{"formula": "GeSi", "sg": "P63/mmc, no. 194", "xc": "HSE06@PBE", "calculated minimum direct band gap [eV]": 1.294}
{"formula": "Pt3NiSi4", "sg": "P21/m", "xc": "MACE-MPA-0 (machine-learned potential)", "mean atomic volume [Å3/atom]": 14}
{"formula": "InGaO3", "sg": "R3c", "case": "neutral Ga vacancy, 40-atom cell", "xc": "LDA", "total spin moment per cell [μB]": 2.999, "highest spin magnetic moment among all atomic sites [μB]": 0.290}
{"formula": "Si7Ge", "sg": "P-43m", "xc": "LDA", "maximum zone-centre phonon frequency ω_max of the modelled cell [cm⁻¹]": 509.3, "ΔE_mix vs. Fd-3m Ge and Fd-3m Si [meV per atom]": 4.659}
{"formula": "Se3TeZn4", "sg": "P-43m, no. 215", "case": "V_Se (q = 0) defect, 32-atom cell, chemical potentials of the pure elements", "xc": "PBE", "E_f [eV]": 3.1}
{"formula": "Al", "case": "(111) facet, 18.7 Å thick", "xc": "PBE", "surface energy σ [J m⁻²]": 0.8, "measured": "Al (Fm-3m): mean surface energy 1.14 J/m² (in ultra high vacuum or helium)"}
{"formula": "W2SSe3", "sg": "P3m1", "case": "neutral Se-on-W antisite (next to 6 Se), 24-atom cell", "xc": "LDA", "total spin moment per cell [μB]": 0.003, "highest spin magnetic moment among all atomic sites [μB]": 0.001}
{"formula": "Cl6Cs2Ti", "sg": "Fm-3m, no. 225", "case": "(111) facet, 17.6 Å thick", "xc": "revTPSS", "VBM depth below vacuum [eV]": 6.7}
{"formula": "Ni3TeO6", "sg": "R3", "case": "Nb substituting for Te, 1 in 4", "xc": "PBEsol", "lattice parameter a [Å]": 5.037, "cell parameter along the c axis [Å]": 13.77, "average nearest-neighbor distance at the 6-coordinate dopant site [Å]": 2.014, "change in average atomic volume [%]": -1.048}
{"formula": "B1 PbS", "case": "(110) facet, 6.4 Å thick", "xc": "LDA", "work function φ [eV]": 4.5, "measured": "PbS (Fm-3m): work function 4.8 eV"}
{"formula": "AsGa", "xc": "HSE06@PBE", "calculated largest energy gap near the Fermi level [eV]": 0.755, "calculated energy gap between occupied and unoccupied states [eV]": 0.755, "measured": "band gap 1.42 eV (300 K, bulk)"}
{"formula": "Al2GaInO6", "sg": "R3, no. 146", "case": "Cd_Ga defect, sublattice concentration 1/4", "xc": "LDA", "remark": "doubtful: it includes the strain energy of another functional's geometry", "substitution energy E_sub [eV]": 4.2}